clean monoclinic ZrO2(-111) surface, surface Zr atom (bonded to 6 O, and to Cl of the adsorbate; 1.3 Å below the adsorbate-free surface's top heavy atom; one of 2 alike) beside reacted Cl2 (split into Cl (on O) and Cl (on Zr)), adsorbed at a surface density of 0.75 × 10¹⁴ per cm² / PBEsol ΔSCF on r2SCAN+rVV10 geometries (remark: its lab check passed, but had no case like this; other products may be lower; less sure for a transition metal in a compound) / core-level Zr 3d5/2 binding-energy shift (relative to the substrate's own line) 0.07 eV
SiO2 (amorphous, 4.1 surface OH per nm²), Zr atom (in C7H11NZr; bonded to N and 5 C, and to 2 O of the surface) of the adsorbed product of the step O-H* + O-Zr(C5H5)(NMe2)2* → (O)2Zr(C5H5)(NMe2)* + HNMe2 (earlier: ZrCp(NMe2)3 binds at O-H and loses NMe2 as HNMe2), adsorbed at a surface density of 0.69 × 10¹⁴ per cm² / PBEsol ΔSCF on r2SCAN+rVV10 geometries (remark: not checked against measurements; one small patch, and a learned potential made the glass; the surface is metastable, as it has a lower form; the product may have lower forms; less sure for a transition metal in a compound) / core-level Zr 3d5/2 binding-energy shift (relative to Zr bonded to 3 N and 5 C in gaseous ZrCp(NMe2)3) 2.04 eV
bare amorphous InGaZnO4, Zr atom (in C9H17N2Zr; bonded to 2 N and 5 C, and to O of the surface) of reacted ZrCp(NMe2)3 (split into C9H17N2Zr (on O and Zn) and C2H6N (on Ga)), coverage 0.86 per nm² / r2SCAN ΔSCF on r2SCAN+rVV10 geometries (remark: not checked against measurements; one small patch, and a learned potential made the glass; other products may be lower; less sure, as electrons probably drifted into a level that the hole pulls down; less sure for a transition metal in a compound) / core-level Zr 3d5/2 binding-energy shift (relative to Zr bonded to 3 N and 5 C in gaseous ZrCp(NMe2)3) 2.02 eV / final-state (screening) part of the Zr 3d5/2 shift (relative to Zr bonded to 3 N and 5 C in gaseous ZrCp(NMe2)3) -0.86 eV
clean (100)-oriented TiN surface, Zr atom (bonded to 4 N, and to N of the surface) of intact adsorbed Zr(NMe2)4, adsorbed at a surface density of 0.86 × 10¹⁴ per cm² / PBEsol ΔSCF on r2SCAN+rVV10 geometries (remark: not checked against measurements; less sure for a transition metal in a compound) / core-level Zr 3d5/2 binding-energy shift (relative to Zr bonded to 4 N in gaseous Zr(NMe2)4, after adding the adsorbate-free surface's work function) -1.78 eV
HfO2 (amorphous, 6.7 surface OH per nm²), Zr atom (bonded to 4 N, and to O of the surface) of intact adsorbed Zr(NMe2)4, adsorbed at a surface density of 0.84 × 10¹⁴ per cm² / PBEsol ΔSCF on r2SCAN+rVV10 geometries (remark: not checked against measurements; one small patch, and a learned potential made the glass; at best metastable, as a reacted form is lower; a bond of the surface opens; less sure for a transition metal in a compound) / core-level Zr 3d5/2 binding-energy shift (relative to Zr bonded to 4 N in gaseous Zr(NMe2)4) -0.09 eV
O(2×1)/Mo(110) with threefold-hollow adsorption at θ_O = 0.5, Zr atom (bonded to 4 N, and to 2 O of the surface) of intact adsorbed Zr(NMe2)4, adsorbed at a surface density of 0.89 × 10¹⁴ per cm² / RPBE ΔSCF on r2SCAN+rVV10 geometries (remark: not checked against measurements; partly dissociated, with a bond stretched by over 18%; less sure for a transition metal in a compound) / core-level Zr 3d5/2 binding-energy shift (relative to Zr bonded to 4 N in gaseous Zr(NMe2)4, after adding the adsorbate-free surface's work function) 0.52 eV
gaseous (cyclopentadienyl)tris(dimethylamido)zirconium (ZrCp(NMe2)3), Zr atom (bonded to 3 N and 5 C), free gas-phase molecule / RPBE ΔSCF on r2SCAN+rVV10 geometries (remark: its lab check passed, but lacked some of these elements; less sure for a transition metal in a compound) / core-level Zr 3d5/2 binding-energy shift (relative to Zr bonded to 4 Cl in gaseous ZrCl4) -3.74 eV
clean CoSi2(111) with the surface stacking sequence Si/Co/Si, Zr atom (bonded to 4 Cl, and to Co and 2 Si of the surface) of intact adsorbed ZrCl4, adsorbed at a surface density of 0.91 × 10¹⁴ per cm² / r2SCAN ΔSCF on r2SCAN+rVV10 geometries (remark: not checked against measurements; at best metastable, as a reacted form is lower; less sure for a transition metal in a compound) / core-level Zr 3d5/2 binding-energy shift (relative to Zr bonded to 4 Cl in gaseous ZrCl4, after adding the adsorbate-free surface's work function) -3.32 eV / initial-state part of the Zr 3d5/2 shift (relative to Zr bonded to 4 Cl in gaseous ZrCl4, after adding the adsorbate-free surface's work function) -0.31 eV / final-state (screening) part of the Zr 3d5/2 shift (relative to Zr bonded to 4 Cl in gaseous ZrCl4, after adding the adsorbate-free surface's work function) -3.01 eV
bare Ir(111), Zr atom (in C9H17N2Zr; bonded to 2 N and 5 C, and to 3 Ir of the surface) of reacted ZrCp(NMe2)3 (split into C9H17N2Zr (on Ir) and C2H6N (on Ir)), coverage 0.98 per nm² / PBEsol ΔSCF on r2SCAN+rVV10 geometries (remark: not checked against measurements; other products may be lower; less sure for a transition metal in a compound) / core-level Zr 3d5/2 binding-energy shift (relative to Zr bonded to 3 N and 5 C in gaseous ZrCp(NMe2)3, after adding the adsorbate-free surface's work function) 0.35 eV
clean (010) face of orthorhombic NiSi (Pnma, shortest axis b), Zr atom (bonded to 4 Cl, and to 2 Si and 3 Ni of the surface) of intact adsorbed ZrCl4, adsorbed at a surface density of 0.89 × 10¹⁴ per cm² / RPBE ΔSCF on r2SCAN+rVV10 geometries (remark: not checked against measurements; the thin slab distorts; the surface is metastable, as it has a lower form; a bond of the surface opens; less sure for a transition metal in a compound) / core-level Zr 3d5/2 binding-energy shift (relative to Zr bonded to 4 Cl in gaseous ZrCl4, after adding the adsorbate-free surface's work function) -3.87 eV
gaseous methoxo(methyl)bis(methylcyclopentadienyl)zirconium (Zr(MeCp)2Me(OMe)), Zr atom (bonded to O and 11 C), free gas-phase molecule / r2SCAN ΔSCF on r2SCAN+rVV10 geometries (remark: its lab check passed, but lacked some of these elements; less sure for a transition metal in a compound) / core-level Zr 3d5/2 binding-energy shift (relative to Zr bonded to 4 Cl in gaseous ZrCl4) -3.55 eV / initial-state part of the Zr 3d5/2 shift (relative to Zr bonded to 4 Cl in gaseous ZrCl4) -2.95 eV / final-state (screening) part of the Zr 3d5/2 shift (relative to Zr bonded to 4 Cl in gaseous ZrCl4) -0.60 eV
gaseous tetraisopropoxozirconium (Zr(OiPr)4), Zr atom (bonded to 4 O), isolated molecule / HSE06 ΔSCF on r2SCAN+rVV10 geometries (remark: its lab check passed, but lacked some of these elements; less sure for a transition metal in a compound) / core-level Zr 3d5/2 binding-energy shift (relative to Zr bonded to 4 Cl in gaseous ZrCl4) -2.71 eV
Si(100)-2×1 surface saturated with H–Si–Si–OH dimers, all oriented the same way within a row, Zr atom (bonded to 4 Cl, and to 2 O of the surface) of intact adsorbed ZrCl4, adsorbed at a surface density of 0.85 × 10¹⁴ per cm² / r2SCAN ΔSCF on r2SCAN+rVV10 geometries (remark: not checked against measurements; less sure, as electrons probably drifted into a level that the hole pulls down; less sure for a transition metal in a compound) / core-level Zr 3d5/2 binding-energy shift (relative to Zr bonded to 4 Cl in gaseous ZrCl4) -2.69 eV / final-state (screening) part of the Zr 3d5/2 shift (relative to Zr bonded to 4 Cl in gaseous ZrCl4) -1.63 eV
clean (0001) face of Al2O3 in the alpha phase, Zr atom (bonded to 4 N, and to 3 O of the surface) of intact adsorbed Zr(NEtMe)4, adsorbed at a surface density of 0.73 × 10¹⁴ per cm² / PBEsol ΔSCF on r2SCAN+rVV10 geometries (remark: not checked against measurements; less sure for a transition metal in a compound) / core-level Zr 3d5/2 binding-energy shift (relative to Zr bonded to 4 N in gaseous Zr(NEtMe)4) 1.73 eV
bare β-Si3N4(0001), Zr atom (bonded to 4 Cl, and to 3 N of the surface) of intact adsorbed ZrCl4, coverage 0.67 per nm² / PBEsol ΔSCF on r2SCAN+rVV10 geometries (remark: not checked against measurements; the surface is metastable, as it has a lower form; less sure, as electrons probably drifted into a level that the hole pulls down; less sure for a transition metal in a compound) / core-level Zr 3d5/2 binding-energy shift (relative to Zr bonded to 4 Cl in gaseous ZrCl4) -1.79 eV